Calculations on an In atom (bonded to 5 O; 3.62 Å from the defect) at an O vacancy (charge +2; the missing O was bonded to 1 Ga and 2 Zn; nearest metals Ga at 2.0 Å, Zn at 2.1 Å, Zn at 2.7 Å, Ga at 3.1 Å and Ga at 3.1 Å) in InGaZnO4 quenched into the amorphous state at 3 K ps⁻¹ with r2SCAN (remark: such values missed their lab check, which had only other elements; a learned potential made the glass; the structure isn't a minimum in HSE06; includes a lasting rearrangement of the glass) yield a C_Q(¹¹⁵In) of -287 MHz and a quadrupolar asymmetry parameter ηQ of 0.41.